DFT results

compound & system & theory & remark & result \\
\hline
a Si dangling bond (backed by two Si and one O) near the interface of Al2O3 on Si(001) & 0.6 Å into the Si from interface 2, the lower (001) face of Si against Al2O3, total charge 0, reaction: Si• + H2O → Si-OH + H & r2SCAN+rVV10 & one path at one site in one model; a route with other bond changes is lower; the released atom ends up bonded, not free; not checked against measurements & ETS relative to neutral DB + H2O(g) 0.25 eV \\
sinoite (Si2N2O) & aluminum on the silicon site (AlSi), charge 0, spin 1/2, about C1 symmetry, nucleus: N with 2 Si at 1.76 Å and 1 Al at 1.93 Å, with the most spin & PBEsol on HSE06 geometries & - & isotropic ¹⁴N hfcc 10.7 MHz; ¹⁴N anisotropic hyperfine constant b (A∥ = a + 2b) 21.5 MHz; quadrupolar coupling constant CQ for nitrogen-14 1.96 MHz; Voronoi atomic spin population ρ 0.465 electrons \\